La atom dissolved interstitially in amorphous Al2SiO5, mean over cells' lowest sites
functional: DD-PBE0 on r2SCAN geometries
remark: not checked against measurements; a learned potential made the glass; a charge between them is left out, as it didn't stay on the guest
transition level above valence band (+3/+1): 5.47 eV

Si–Si bond cleavage in Si(SiH3)2(OH)-SiH3 (a cluster model of silicon) via acid hydrolysis with aqueous H3O⁺, 3 further explicit waters, etchant at 1 mol/L, direct path with no adduct
functional: DLPNO-CCSD(T)/CBS//B3LYP-D4 plus ωB97M-V/SMD solvation
remark: this method missed its lab check; probably too high, as the hydronium must stay beside the bond
Gibbs energy barrier at 25 °C (largest rise from the reactants or any minimum reached first): 176.0 kJ/mol
log10 of the Eyring rate per bond in s⁻¹ (25 °C, 1 mol/L of etchant): -18.0